Computed values

Y2RhGa6 in P-3, No. 147, neutral Rh_Y defect, cell size N_atoms = 27
functional: MGGAC
DOS near E_F (about ±0.4 eV): 0.430 states/eV per atom